Computed values

scheelite-type strontium molybdate(VI) was studied in r2SCAN+D3(BJ)-ATM, where its calculated smallest valence-to-conduction band gap at the same k-point equals 4.160 eV.